reaction Ru(PhEt)(chd)* + O* → Ru(cyclo[C(CH2CH2)CHCHCHCHCH])(chd)* + OH* on Ru(10-15), PhEt: ethylbenzene, chd: 1,3-cyclohexadiene by RPBE//rev-vdW-DF2 (remark: a bond is so stretched that an adsorbate may be little more than its pieces; the barrier may be far too high, as the path may not begin at the reactant's lowest pose) → activation barrier with respect to the separately adsorbed reactants 2.50 eV
reaction Rh(acac)(CO)2* + O* → Rh(acac)(CO)* + CO2* on Rh(111) precovered with 5.1 O per nm², 1.57 nm² cell, acac: acetylacetonate by rev-vdW-DF2 (remark: this method missed its lab check on clean surfaces' barriers; the barrier may be too low, as DFT didn't follow the whole path; DFT didn't follow the whole path) → activation barrier with respect to the separately adsorbed reactants 1.36 eV
reaction RhH(CO)2* + H* → Rh(CO)2* + H2* on the Al/Rh-terminated RhAl(110) surface by RPBE//rev-vdW-DF2 → activation barrier with respect to the separately adsorbed reactants 1.81 eV
conversion of adsorbed CHC(O)O and adsorbed oxygen into adsorbed CC(O)O and adsorbed OH on Ir(211) by r2SCAN+rVV10//rev-vdW-DF2 (remark: the same calculation in rev-vdW-DF2 missed its lab check) → activation barrier with respect to the separately adsorbed reactants 1.73 eV
conversion of surface-bound Al(CH3)3Cl and MoCl4 into surface-bound Al(CH3)2Cl and Mo(CH3)Cl4 on Mo(110) by r2SCAN+rVV10//rev-vdW-DF2 (remark: the same calculation in rev-vdW-DF2 missed its lab check; a pose with a barely broken bond is lower; only an estimate, as no saddle converged; a reactant or product has no intact minimum; the top lies below the separated reactants or products) → activation barrier with respect to the separately adsorbed reactants -0.50 eV
the reaction TaHBr4* + H* → TaBr4* + H2* on Al-terminated Al3Ta(110) by r2SCAN+rVV10//rev-vdW-DF2 (remark: the same calculation in rev-vdW-DF2 missed its lab check) → activation barrier with respect to the separately adsorbed reactants 1.29 eV
reaction of adsorbed SiI with adsorbed H to give adsorbed HI and adsorbed Si on the Si-terminated (112) surface of tetragonal MoSi2 by optB88-vdW//rev-vdW-DF2 (remark: the same calculation in rev-vdW-DF2 missed its lab check; the surface itself rearranges; only an estimate, as no saddle converged) → activation barrier with respect to the separately adsorbed reactants 1.30 eV
the reaction CH3CH(CH2)NC(CH3)NCH(CH3)CH3* + O* → CH3CH(CH)NC(CH3)NCH(CH3)CH3* + OH* on Co(0001) by RPBE//rev-vdW-DF2 → activation barrier with respect to the separately adsorbed reactants 1.23 eV
the reaction Al(C2H5)3Br* + TiBr3* → Al(C2H5)2Br* + Ti(C2H5)Br3* on Al-terminated Al3Ti(110) by r2SCAN+rVV10//rev-vdW-DF2 (remark: the same calculation in rev-vdW-DF2 missed its lab check; may include the slab's own magnetism; the program warned about an electronic state; the barrier may be too low, as DFT didn't follow the whole path; a reactant or product has no intact minimum) → activation barrier with respect to the separately adsorbed reactants 0.53 eV
elementary step AlI3* + CuCl* → AlClI3* + Cu* on Al-terminated θ-CuAl2(001) by optB88-vdW//rev-vdW-DF2 (remark: the same calculation in rev-vdW-DF2 missed its lab check; further bonds break past the saddle; the top lies below the separated reactants or products) → activation barrier with respect to the separately adsorbed reactants 0.12 eV
the reaction NH3* + Cl* → NH2* + HCl* on N-terminated ε-TaN(10-11) by optB88-vdW//rev-vdW-DF2 (remark: the same calculation in rev-vdW-DF2 missed its lab check; freeing the products takes more than this barrier; only an estimate, as no saddle converged; a reactant or product has no intact minimum) → activation barrier with respect to the separately adsorbed reactants 2.00 eV